Q: What does r2SCAN give for a (105)-oriented Zr2Ni surface [I4/mmm]?
A: The surface energy per unit area is 1.9 J/m^2.

Task: estimate the r2SCAN+rVV10 result for ordered In0.2Ga0.8Sb [Imm2].
Answer: volume per atom 30 Å3/atom

Task: estimate the r2SCAN+rVV10 result for a (102)-oriented ZnGa2GeN4 surface [I-42m].
Answer: IP 5.6 eV

Q: What does r2SCAN give for a (110)-oriented Ga2TeSe2 surface [I41md] (remark: may be polar)?
A: The surface energy per unit area is 0.6 J/m^2.

Task: estimate the HSE06 result for ordered CdSe0.25S0.75 [R3m].
Answer: calculated band gap 1.7 eV

Q: What does r2SCAN give for PrGaC [Cmcm]?
A: The volume per atom is 19 Å3/atom.

Task: estimate the DD-RSH-CAM with spin-orbit coupling result for ordered ZnTe0.25S0.75 [P-43m].
Answer: calculated DD-RSH-CAM Eg(min. direct) − Eg(fundamental) 0.00 eV

Q: What does a photodiode's simulation (drift-diffusion, with HSE06's gap and AMSET on r2SCAN's bands) give for Bi3SbS6 [P21/m]?
A: The photodetector bandwidth is 1.40 GHz, the product of 3 dB bandwidth and QE is 1.40 GHz, the J_sat is 293.9 A/cm² and the photodiode quantum efficiency (QE) at 355 nm is 100 %.

Q: What does Eliashberg theory (on r2SCAN's linear response, with PBEsol's spin-orbit correction) give for Sc4Sb3S [Cmmm]?
A: The Bc(0 K) is 0 mT.

Q: What does G0W0 from r2SCAN, with spin-orbit coupling where it matters, averaged at 300 K, over all directions give for Na2ZnPtO4 [P2/m]?
A: The average electron effective mass (G0W0) is 0.623 mₑ.

Q: What does r2SCAN give for Y3SnN [Pm-3m]?
A: The volume per atom is 22 Å3/atom.

Q: What does Boltzmann equation in r2SCAN+rVV10 give for InGa2P3 [Cc]?
A: The wave-like tunneling fraction of the lattice thermal conductivity at 300 K from the Boltzmann transport equation with r2SCAN is 0.23 %, the max-to-min anisotropy ratio of the phonon thermal conductivity at 300 K from r²SCAN BTE calculations is 1.14, the κ_lat along the lowest-conductivity axis (T = 300 K, BTE, r²SCAN) is 36.49 W/m-K, the r2SCAN BTE mode-averaged phonon linewidth normalized by frequency at 300 K is 0.32 % and the mean phonon thermal conductivity κph at 300 K calculated using r2SCAN with van der Waals corrections is 38.4 W/m-K.

Task: estimate the Meep, on r2SCAN result for Zr2Nb2C3N [R-3m].
Answer: wire-grid PER at 365 nm 20.8 dB and wire-grid transmittance T at λ = 365 nm 70 %

Q: What does r2SCAN give for BeHgSi2Sb4 [I-4]?
A: The modulus of elasticity in shear is 34 GPa and the Young's modulus is 86 GPa.

Task: estimate the strained cells' levels (r2SCAN, without spin-orbit coupling) result for rock-salt MgS [Fm-3m] (temperature: 300, bands: hse06, carriers: holes, doping: 19).
Answer: valence-band deformation potential 1.4 eV

Q: What does strained cells' stresses (r2SCAN) give for AgZn2InTe4 [I-4] (temperature: 900, bands: hse06, carriers: electrons, doping: 19)?
A: The AMSET input longitudinal modulus is 71 GPa.